Within RPBE, Ti on the Ni site at the Σ11 (113)[11̄0] symmetric tilt grain boundary in fluorite NiSi₂ (1 solute atom per 0.72 nm²) (remark: not checked against measurements; the cut leaves faces that lie above the crystal's plain ones) is found to have a Rice-Wang embrittlement energy per solute atom, signed negative for embrittlers and positive for cohesion enhancers, solute at its lowest-energy site on either fracture surface of -0.35 eV.

Within DFT-PBEsol, F at the Σ11 (332)[1-10] symmetric tilt grain boundary in fcc Cu (one solute atom per 1.20 nm²) (remark: only its sign in r2SCAN was checked against measurements) is found to have a Rice-Wang change in work of separation per solute atom, solute left in its as-cleaved position (negative if embrittling) of -0.98 eV.

W_Si at the coincidence-site interface between C54 TiSi₂(001) and bilayer graphene (solute coverage 1 atom/0.59 nm², coincidence of 1:4 surface cells, twist angle 0.1°, in-plane strain in graphene of -2.8% and -3.4%, axes ordered a < b < c) was studied in RPBE+D4 (remark: the same calculation in r2SCAN missed its lab check; an idealized interface, with no sites tried inside the graphene; may depend strongly on the coverage; the fracture surfaces are metastable), where its ΔW_sep per solute atom (Rice-Wang), solute on the TiSi₂ fracture surface, negative for embrittlement equals -0.20 eV.

B at the Σ13 (431)[-111] symmetric tilt grain boundary in bcc W (one solute atom per 1.02 nm²) was studied in RPBE (remark: only its sign in r2SCAN was checked against measurements), where its Rice-Wang embrittlement energy per solute atom, signed negative for embrittlers and positive for cohesion enhancers, solute at its lowest-energy site on either fracture surface equals 0.57 eV.

Within DFT-PBEsol, Sc-site P at the commensurate Al₃Sc(111)/TaN(0001) heterointerface, with TaN in the WC structure type and Ta-terminated (1 solute per 0.87 nm², 1:4 surface unit cell match, twist angle 0°, TaN strain -1.6% and -1.6%) (remark: the same calculation in r2SCAN missed its lab check; an idealized interface, with no sites tried inside the TaN; the conductor would break within itself first) is found to have a ΔW_sep per solute atom (Rice-Wang), solute on the Al₃Sc fracture surface, negative for embrittlement of 0.32 eV.

interstitial B in the coincidence interface of θ-CuAl₂(001), terminated by Al, with WC-type TaN(0001), terminated by N (1 solute per 1.08 nm², 3:15 surface unit cell match, twist angle 15°, TaN strain 0.1% and -3.7%) was studied in DFT-PBEsol (remark: the same calculation in r2SCAN missed its lab check; an idealized interface, with no sites tried inside the TaN; may depend strongly on the coverage; the conductor would break within itself first; the fracture surfaces are metastable), where its ΔW_sep per solute atom (Rice-Wang), solute on the CuAl₂ fracture surface, negative for embrittlement equals -0.09 eV.

Within RPBE, As at the Σ7 (321)[-111] symmetric tilt grain boundary in bcc Mo (one solute atom per 0.93 nm²) (remark: only its sign in r2SCAN was checked against measurements) is found to have a Rice-Wang embrittlement energy per solute atom, signed negative for embrittlers and positive for cohesion enhancers, solute at its lowest-energy site on either fracture surface of -1.68 eV.

Mn at the Mo(110)/TaN(0001) coincidence interface with N-terminated WC-type TaN (1 solute per 1.05 nm², 15:14 surface unit cell match, twist angle 0.4°, TaN strain 1.4% and -0.7%) was studied in DFT-PBEsol (remark: the same calculation in r2SCAN missed its lab check; an idealized interface, with no sites tried inside the TaN; the fracture surfaces are metastable), where its ΔW_sep per solute atom (Rice-Wang), solute on the TaN fracture surface, negative for embrittlement equals -1.59 eV.

Nb at the Rh/SiO₂ coincidence phase boundary, (111) plane of Rh against the O-terminated (0001) plane of α-quartz SiO₂ (1 solute per 0.81 nm², 13:4 surface unit cell match, twist angle 13.9°, SiO₂ strain -1.5% and -1.5%) was studied in DFT-PBEsol (remark: the same calculation in r2SCAN missed its lab check; an idealized interface, with no sites tried inside the SiO2; may depend strongly on the coverage; the fracture surfaces are metastable; the bare oxygen-rich face may have a lower form), where its solute-induced change in the work of separation per solute atom in the Rice-Wang model, solute on the Rh side after fracture (negative = embrittling) equals 1.98 eV.

Co substituting for Ti at the coincidence interface of C54 TiSi2(001) with Si-terminated 3C-SiC(111) (one solute atom per 0.59 nm², matched at 3:7 surface cells, rotated by 10.7°, SiC strained by 1.6% and 1%, with a the shortest axis and c the longest) was studied in DFT-PBEsol (remark: the same calculation in r2SCAN missed its lab check; an idealized interface, with no sites tried inside the SiC), where its ΔW_sep per solute atom (Rice-Wang), solute on the TiSi₂ fracture surface, negative for embrittlement equals -0.10 eV.

Zr at the coincidence-lattice interface between Rh(111) and Si-terminated 3C-SiC(111) (1 solute per 0.75 nm², 4:3 surface unit cell match, twist angle 30°, SiC strain 0.7% and 0.7%) was studied in DFT-PBEsol (remark: the same calculation in r2SCAN missed its lab check; an idealized interface, with no sites tried inside the SiC; the conductor would break within itself first; includes a transfer of charge that parted faces wouldn't have), where its ΔW_sep per solute atom (Rice-Wang), solute on the SiC fracture surface, negative for embrittlement equals 2.17 eV.

Within DFT (r2SCAN), Mn substituting for Si at the coincidence interface of tetragonal WSi2(110) with Ti-terminated TiN(111) (one solute atom per 0.71 nm², matched at 4:9 surface cells, rotated by 0.2°, TiN strained by 1.2% and 0.4%) (remark: this method missed its lab check; an idealized interface, with no sites tried inside the TiN; the conductor would break within itself first) is found to have a ΔW_sep per solute atom (Rice-Wang), solute on the TiN fracture surface, negative for embrittlement of 0.98 eV and a change in ideal work of separation per unit area on solute segregation, solute remaining on the TiN surface of 0.22 J m-2.

silver at the coincidence-lattice interface between the (111) face of Cu and the (110) face of W (area per solute 1.11 nm², surface cell ratio 10:8, relative rotation 5.3°, residual W strain -0.3% / -2.3%) was studied in DFT (r2SCAN) (remark: this method missed its lab check; an idealized interface, with no sites tried inside the W; the conductor would break within itself first), where its solute-induced change in the work of separation per solute atom in the Rice-Wang model, solute on the W side after fracture (negative = embrittling) equals -0.55 eV and its change in work of separation per unit area (solute on the W fracture surface) equals -0.08 J m-2.

As substituting for Si at the coincidence interface of tetragonal MoSi₂(110) with N-terminated wurtzite AlN(0001̄) (1 solute per 0.71 nm², 4:9 surface unit cell match, twist angle 0.1°, AlN strain -2.8% and -3.1%) was studied in RPBE (remark: the same calculation in r2SCAN missed its lab check; an idealized interface, with no sites tried inside the AlN; the conductor would break within itself first; the fracture surfaces are metastable), where its ΔW_sep per solute atom (Rice-Wang), solute on the MoSi₂ fracture surface, negative for embrittlement equals -1.22 eV.

Within DFT (r2SCAN), interstitial H at the (011) twin boundary in C54 TiSi2 (one solute atom per 1.13 nm², with a the shortest axis and c the longest) (remark: not checked against measurements; the fracture surfaces are metastable; may depend strongly on the coverage) is found to have a Rice-Wang embrittlement energy per solute atom, signed negative for embrittlers and positive for cohesion enhancers, solute at its lowest-energy site on either fracture surface of -0.73 eV.

Within DFT (r2SCAN), substitutional Sn on the Rh site at the Σ3 (111)[11̄0] symmetric tilt grain boundary of CsCl-type RhAl (1 solute atom per 0.61 nm²) (remark: not checked against measurements; the fracture surfaces are metastable) is found to have a Rice-Wang change in work of separation per solute atom, solute left in its as-cleaved position (negative if embrittling) of -2.58 eV, a change in ideal work of separation per area, solute remaining where cleavage leaves it of -0.67 J m-2 and a ΔE_seg,surf vs substitutional site in bulk RhAl, as-cleaved solute position, negative if bound of -5.04 eV.

C-doped Ag Σ5 (210)[001] symmetric tilt grain boundary (fcc) (1 solute atom per 0.75 nm²) was studied in RPBE (remark: only its sign in r2SCAN was checked against measurements), where its Rice-Wang embrittlement energy per solute atom, signed negative for embrittlers and positive for cohesion enhancers, solute at its lowest-energy site on either fracture surface equals -0.04 eV.

Ge at the (213̄1) twin interface of hcp Ru (1 solute atom per 0.93 nm²) was studied in DFT (r2SCAN) (remark: only its sign was checked against measurements; the host has moments that may be an artifact), where its Rice-Wang change in work of separation per solute atom, solute left in its as-cleaved position (negative if embrittling) equals -1.33 eV and its change in ideal work of separation per area, solute remaining where cleavage leaves it equals -0.23 J m-2.

Within DFT-PBEsol, Mg at the coincidence-site interface formed by Mo(110) and wurtzite-type AlN(0001̄) with N termination (1 solute per 0.84 nm², 6:5 surface unit cell match, twist angle 19.5°, AlN strain 1.4% and -0.6%) (remark: the same calculation in r2SCAN missed its lab check; an idealized interface, with no sites tried inside the AlN; includes a transfer of charge that parted faces wouldn't have) is found to have a ΔW_sep per solute atom (Rice-Wang), solute on the AlN fracture surface, negative for embrittlement of -3.96 eV.

Within r2SCAN+rVV10, interstitial F at the coincidence interface of B20 CoSi(001) with two sheets of graphene (one solute per 0.77 nm² of interface, 4:15 surface-cell match, rotation angle 15°, graphene under 0.8% and -3% in-plane strain) (remark: the same calculation in r2SCAN missed its lab check; an idealized interface, with no sites tried inside the graphene; r2SCAN probably overstates its magnetism; may not be fully relaxed; the host has moments that may be an artifact; the interface was relaxed in a higher electronic state) is found to have a strengthening/embrittling energy per solute atom in the Rice-Wang model (solute on the cleaved graphene face, embrittling when negative) of 2.57 eV and a ΔW_sep/A with the solute on the graphene cleavage surface of 0.54 J m-2.

Within DFT (r2SCAN), Ni at the Rh(111)/TaN(0001) coincidence interface with Ta-terminated WC-type TaN (1 solute per 1.00 nm², 16:13 surface unit cell match, twist angle 13.9°, TaN strain 1.5% and 1.5%) (remark: this method missed its lab check; an idealized interface, with no sites tried inside the TaN; the host has moments that may be an artifact; the conductor would break within itself first) is found to have a ΔW_sep per solute atom (Rice-Wang), solute on the TaN fracture surface, negative for embrittlement of -0.30 eV and a change in ideal work of separation per unit area on solute segregation, solute remaining on the TaN surface of -0.05 J m-2.

Mn substituting for Al at the coincidence interface of Al-terminated θ-CuAl₂(001) with TiN(001) (1 solute per 0.72 nm², 1:4 surface unit cell match, twist angle 0°, TiN strain 0.3% and 0.3%) was studied in DFT-PBEsol (remark: the same calculation in r2SCAN missed its lab check; an idealized interface, with no sites tried inside the TiN), where its ΔW_sep per solute atom (Rice-Wang), solute on the CuAl₂ fracture surface, negative for embrittlement equals 0.26 eV.

yttrium at the coincidence-lattice interface between the (111) face of Cu and the (0001) face of Ru (area per solute 0.72 nm², surface cell ratio 13:12, relative rotation 16.1°, residual Ru strain -2.7% / -2.7%) was studied in DFT-PBEsol (remark: the same calculation in r2SCAN missed its lab check; an idealized interface, with no sites tried inside the Ru; the conductor would break within itself first), where its solute-induced change in the work of separation per solute atom in the Rice-Wang model, solute on the Ru side after fracture (negative = embrittling) equals -1.36 eV.

niobium at the coincidence-lattice interface of iridium (111) with the titanium-terminated (111) face of TiN (1 solute per 1.02 nm², 16:13 surface unit cell match, twist angle 13.9°, TiN strain 0.8% and 0.8%) was studied in DFT (r2SCAN) (remark: this method missed its lab check; an idealized interface, with no sites tried inside the TiN; the conductor would break within itself first), where its solute-induced change in the work of separation per solute atom in the Rice-Wang model, solute on the Ir side after fracture (negative = embrittling) equals -0.48 eV and its change in work of separation per unit area (solute on the Ir fracture surface) equals -0.08 J m-2.

substitutional Ta on the Ru site at the Σ3 (111)[11̄0] symmetric tilt grain boundary of CsCl-type RuAl (1 solute atom per 0.62 nm²) was studied in RPBE (remark: not checked against measurements; the fracture surfaces are metastable), where its Rice-Wang embrittlement energy per solute atom, signed negative for embrittlers and positive for cohesion enhancers, solute at its lowest-energy site on either fracture surface equals -1.20 eV.

Al substituting for Co at the coincidence interface of B20 CoSi(001) with Ti-terminated TiN(111) (one solute atom per 1.15 nm², matched at 6:15 surface cells, rotated by 0°, TiN strained by 1.5% and -2.4%) was studied in DFT (r2SCAN) (remark: this method missed its lab check; an idealized interface, with no sites tried inside the TiN; r2SCAN probably overstates its magnetism; the host has moments that may be an artifact; the interface was relaxed in a higher electronic state; the conductor would break within itself first), where its ΔW_sep per solute atom (Rice-Wang), solute on the CoSi fracture surface, negative for embrittlement equals -0.04 eV and its change in ideal work of separation per unit area on solute segregation, solute remaining on the CoSi surface equals -0.01 J m-2.

Within DFT (r2SCAN), Ta at the coincidence-site interface formed by Rh(111) and wurtzite-type AlN(0001̄) with N termination (1 solute per 0.75 nm², 4:3 surface unit cell match, twist angle 30°, AlN strain -0.1% and -0.1%) (remark: this method missed its lab check; an idealized interface, with no sites tried inside the AlN; includes a transfer of charge that parted faces wouldn't have) is found to have a ΔW_sep per solute atom (Rice-Wang), solute on the AlN fracture surface, negative for embrittlement of -0.62 eV and a change in ideal work of separation per unit area on solute segregation, solute remaining on the AlN surface of -0.13 J m-2.

Within DFT (r2SCAN), substitutional Co on the Si sublattice at the (211) twin boundary in C11b MoSi₂ (1 solute atom per 0.85 nm²) (remark: not checked against measurements) is found to have a Rice-Wang embrittlement energy per solute atom, signed negative for embrittlers and positive for cohesion enhancers, solute at its lowest-energy site on either fracture surface of 0.94 eV, a ΔW_sep (solute at its lowest-energy fracture-surface site) of 0.18 J m-2 and a solute segregation energy to the free surface of MoSi₂, substitutional bulk reference, most favourable site on either fracture surface (negative favours segregation) of -1.06 eV.

Ti substituting for Ni at the coincidence interface of NiAl(110) with two sheets of graphene (one solute atom per 1.04 nm², matched at 9:20 surface cells, rotated by 30°, graphene strained by 0.8% and -1.2%) was studied in r2SCAN+rVV10 (remark: the same calculation in r2SCAN missed its lab check; an idealized interface, with no sites tried inside the graphene), where its ΔW_sep per solute atom (Rice-Wang), solute on the NiAl fracture surface, negative for embrittlement equals 0.53 eV and its change in ideal work of separation per unit area on solute segregation, solute remaining on the NiAl surface equals 0.08 J m-2.

Cl substituting on the Al site at the (211) twin interface in the θ phase CuAl₂ (1 solute atom per 0.74 nm²) was studied in DFT-PBEsol (remark: not checked against measurements), where its Rice-Wang change in work of separation per solute atom, solute left in its as-cleaved position (negative if embrittling) equals -2.22 eV.

interstitial N at the coincidence interface of C54 TiSi2(001) with N-terminated wurtzite AlN(000-1) (1 solute atom/0.79 nm², supercell matching 4:9 surface cells, rotation θ = 0.1°, ε(AlN) = 2.5%, 1.9%, with a < b < c) was studied in DFT (r2SCAN) (remark: this method missed its lab check; an idealized interface, with no sites tried inside the AlN; on the faces it's nearly two separate defects; the fracture surfaces are metastable; may depend strongly on the coverage; the conductor would break within itself first; includes a transfer of charge that parted faces wouldn't have), where its ΔW_sep per solute atom (Rice-Wang), solute on the AlN fracture surface, negative for embrittlement equals 1.21 eV and its change in ideal work of separation per unit area on solute segregation, solute remaining on the AlN surface equals 0.25 J m-2.

V segregated to the coincidence interface between Mo(001) and TiN(001) (1 solute per 0.79 nm², 8:9 surface unit cell match, twist angle 45°, TiN strain -0.7% and -0.7%) was studied in RPBE (remark: the same calculation in r2SCAN missed its lab check; an idealized interface, with no sites tried inside the TiN), where its solute-induced change in the work of separation per solute atom in the Rice-Wang model, solute on the Mo side after fracture (negative = embrittling) equals 0.13 eV.